formula	symmetry	system	theory	magnetization M [μB per atom]
In2MnNiO6(010) surface	P2_1/c, #14	5.3 Å film	vdW-DF2	0.5
Hf2Mn3Ge	P63/mmc	-	DFT-PBEsol	0.2
RuRhCoAl3	P3m1	(11-20) surface, 4.1 Å film	DFT-HSE06	0.4
UCuGe(11-20) surface	P-6m2, #187	10.2 Å film	DFT-PBEsol	0.9